the reaction CH3OH* → CH3O* + H* on Rh(211) precovered with 1.7 (MeCp) per nm² (1.78 nm² cell) was studied in r2SCAN+rVV10//rev-vdW-DF2 (remark: the same calculation in rev-vdW-DF2 missed its lab check on clean surfaces' barriers; the layer has a lower arrangement that the search missed; the slab's lower magnetic state isn't used), where its activation energy (Ea) relative to the adsorbed reactant state equals 0.59 eV and its reverse reaction barrier with respect to separately adsorbed products equals 1.17 eV.
the reaction Ru(cymene)(tmm)* → Ru(cyclo[C(CH(CH3)2)CHCHC(CH2)CHCH])(tmm)* + H* on Ru(0001) precovered with 7.5 O per nm² (1.59 nm² cell, cymene: p-cymene, tmm: trimethylenemethane) was studied in r2SCAN+rVV10//rev-vdW-DF2 (remark: the same calculation in rev-vdW-DF2 missed its lab check on clean surfaces' barriers; the barrier may be too high, as the path starts above the reactants' lowest state), where its activation energy (Ea) relative to the adsorbed reactant state equals 0.65 eV and its TS energy shift, covered minus clean surface, gas-referenced equals 0.67 eV.
Within r2SCAN+rVV10//rev-vdW-DF2, the loss of one H atom from adsorbed CH3CH(CH3)OH to the Ir(111) surface, leaving CH3CH(CH2)OH* and H*, at a CO precoverage of 7.8 per nm² (supercell area of 1.03 nm²) (remark: the same calculation in rev-vdW-DF2 missed its lab check on clean surfaces' barriers; the layer rearranges into a higher form than its reference, and a lower one may exist) is found to have an activation energy (Ea) relative to the adsorbed reactant state of 0.94 eV, an ETS − E(gas-phase reactant) of 0.15 eV and a TS energy shift, covered minus clean surface, gas-referenced of 0.65 eV.
Within rev-vdW-DF2, the loss of one H atom from adsorbed CH3CH2OH to the Mo(110) surface, leaving CH3CHOH* and H*, at a (CH3)3CN precoverage of 2.9 per nm² (supercell area of 1.75 nm²) (remark: this method missed its lab check on clean surfaces' barriers) is found to have an activation energy (Ea) relative to the adsorbed reactant state of 0.73 eV and a reverse reaction barrier with respect to separately adsorbed products of 1.19 eV.
Within r2SCAN+rVV10//rev-vdW-DF2, the reaction Ru(EtCp)2* → Ru(cyclo[C(CHCH3)CHCHCHCH])(EtCp)* + H* on Al-terminated RuAl(100) precovered with 22.3 Ru per nm² (supercell area of 1.61 nm²) (remark: the same calculation in rev-vdW-DF2 missed its lab check on clean surfaces' barriers; may include the slab's own magnetism; an adsorbate's ring lies on the surface, and has nearly left its metal; it may split as it lands; the search may have missed a lower arrangement of the layer) is found to have an activation energy (Ea) relative to the adsorbed reactant state of 0.10 eV.
the reaction Co(cyclo[C(CHCH3)CHCHCHCH])* → Co* + cyclo[C(CHCH3)CHCHCHCH]* on Co/Si-terminated CoSi2(110) was studied in rev-vdW-DF2 (remark: this method missed its lab check; the surface itself rearranges), where its activation energy (Ea) relative to the adsorbed reactant state equals 0.65 eV.
the dissociation of SiH3CH3* into SiH2CH3* and H* on the Si-terminated Mo3Si(110) surface precovered with 17.7 Si atoms/nm² (supercell area of 1.35 nm²) was studied in rev-vdW-DF2 (remark: this method missed its lab check on clean surfaces' barriers; the search may have missed a lower arrangement of the layer), where its activation energy (Ea) relative to the adsorbed reactant state equals 0.73 eV and its ETS − E(gas-phase reactant) equals 0.30 eV.
the surface reaction cyclo[CH(SiCl2)CHCHCHCH]* → (Cp)* + SiCl2* over the (110) surface of tetragonal MoSi2, Mo/Si-terminated was studied in optB88-vdW//rev-vdW-DF2 (remark: the same calculation in rev-vdW-DF2 missed its lab check), where its activation energy (Ea) relative to the adsorbed reactant state equals 1.01 eV.
Within r2SCAN+rVV10//rev-vdW-DF2, H loss from adsorbed CoH(PF3)4 to give Co(PF3)4* and H* on the Co/Si termination of CoSi(100) after preadsorption of 2.6 N(CH3)2/nm² (supercell area of 1.56 nm²) (remark: the same calculation in rev-vdW-DF2 missed its lab check on clean surfaces' barriers; it may split as it lands; the slab's lower magnetic state isn't used) is found to have an activation energy (Ea) relative to the adsorbed reactant state of 0.42 eV.
Within rev-vdW-DF2, the reaction AlCpI2* → AlI2* + (Cp)* on Al/Ir-terminated IrAl(110) (remark: this method missed its lab check; an adsorbate's ring lies on the surface, and has nearly left its metal; further bonds break past the saddle) is found to have an activation energy (Ea) relative to the adsorbed reactant state of 0.71 eV.
Within RPBE//rev-vdW-DF2, the surface step SiH3CH3(ads) → CH3(ads) + SiH3(ads) on Ni/Si-terminated NiSi(111) with a preadsorbed Cl coverage of 6.9 nm⁻² (supercell area of 1.16 nm²) (remark: the barrier may be too high, as the path starts above the reactants' lowest state; the saddle has no imaginary mode on a rigid slab; the layer rearranges into a higher form than its reference, and a lower one may exist; the reactant is unbound in this method, so this means little) is found to have an activation energy (Ea) relative to the adsorbed reactant state of 2.43 eV.
Within rev-vdW-DF2, the reaction AlI3* → AlI2* + I* on Al/Ni-terminated NiAl(110) with 2.4 dmap (1-dimethylamino-2-propoxide) per nm² preadsorbed (1.64 nm² cell, dmap: 1-dimethylamino-2-propoxide) (remark: this method missed its lab check on clean surfaces' barriers; it may split as it lands; the layer has a lower arrangement that the search missed; the saddle has no imaginary mode on a rigid slab) is found to have an activation energy (Ea) relative to the adsorbed reactant state of 0.40 eV.
the reaction Ta((CH3)3CN)(HN(CH3)2)(NH2)* → Ta((CH3)3CN)(NH2)* + HN(CH3)2* on N-terminated ε-TaN(10-11) was studied in rev-vdW-DF2 (remark: this method missed its lab check; the saddle is mainly another motion than the bond's breaking), where its activation energy (Ea) relative to the adsorbed reactant state equals 1.38 eV.
Within r2SCAN+rVV10//rev-vdW-DF2, the surface reaction SiHCl3* → SiCl3* + H* on silicon-terminated NbSi2(10-12) precovered with 3.9 CH3O/nm² (supercell area of 1.53 nm²) (remark: the same calculation in rev-vdW-DF2 missed its lab check on clean surfaces' barriers; it may split as it lands; the saddle is mainly another motion than the bond's breaking) is found to have an activation energy (Ea) relative to the adsorbed reactant state of 0.31 eV.
SiBrCl2* dissociation into SiCl2* + Br* on ScSi(010) (Sc/Si termination, c < a < b setting) was studied in r2SCAN+rVV10//rev-vdW-DF2 (remark: the same calculation in rev-vdW-DF2 missed its lab check), where its activation energy (Ea) relative to the adsorbed reactant state equals 0.09 eV.
Within RPBE//rev-vdW-DF2, CH3CH2CH2CH(ads) → CH3CH2CH2C(ads) + H(ads) on Al/Cu-terminated θ-CuAl2(101) is found to have an activation energy (Ea) relative to the adsorbed reactant state of 1.22 eV.
Within optB88-vdW//rev-vdW-DF2, the reaction CH3CH* → CH2CH* + H* on Al-terminated Ni2Al3(10-11) (remark: the same calculation in rev-vdW-DF2 missed its lab check) is found to have an activation energy (Ea) relative to the adsorbed reactant state of 1.05 eV.